formula & space group & case & theory & density of states within about 0.4 eV of the Fermi level [states/eV per atom] \\
\hline
Mo$_3$Al$_5$ & Pmmm, No. 47 & Mo-site Nb (next to 8 Al and 4 Mo), with 16.7% niobium & LAK & 0.549 \\